compound	space group	system	functional	frequency below which heat is carried in 100 nm grains (50%) [cm-1]	frequency below which heat is carried in 100 nm grains (90%) [cm-1]
ordered CrSe0.5S1.5	P3m1, no. 156	300 K	r2SCAN+rVV10	107	187